* monoclinic hafnium(IV) oxide, vacancy–niobium complex (V_O–Nb_Hf), on the O site with 4 Hf neighbours at a mean 2.20 Å, net spin 2 μB at charge -1 and 1 μB at charge -2: HISS (remark: such values missed their lab check) energy released on relaxing charge state -1 from the equilibrium geometry of charge state -2 to its own 0.91 eV, Huang–Rhys factor on the q = -1 potential energy surface, starting from the q = -2 structure 25, ħΩ (charge -1, -1/-2 configuration coordinate) 29 meV, energy released on relaxing charge state -2 from the equilibrium geometry of charge state -1 to its own 0.79 eV, Huang–Rhys factor on the q = -2 potential energy surface, starting from the q = -1 structure 21, ħΩ (charge -2, -1/-2 configuration coordinate) 29 meV